near-interface Ga dangling bond backed by three N, SiO$_2$ on the polar faces of Al$_{0.25}$Ga$_{0.75}$N, 0.6 Å into the Al0.25Ga0.75N from interface 1, the metal face, (0001), of Al0.25Ga0.75N against SiO2, total charge 0, reaction: among the atoms of Ga• + NH3, a step that breaks N-H and forms Ga-H; HISS (remark: one path at one site in one model; not checked against measurements); initial-state energy relative to the isolated neutral dangling bond and gas-phase NH$_3$: -1.25 eV; relative energy of the final state (zero: separated neutral dangling bond and NH$_3$ gas molecule): 0.11 eV